Computed values

## amorphous HfO2 with 6.7 OH per nm², reaction C6H6O3P* + H* → C6H6 + HO3P* at a full inhibitor layer of phenylphosphonic acid (bound by PhPO3H2 + OH* → PC6H5O3* + H* + H2O; 3.3 per nm²), 1.19 nm² cell
r²SCAN+rVV10 results
remark: this method missed its lab check on layers' densities and losses; one patch of a glass that a learned potential made
activation barrier: 2.53 eV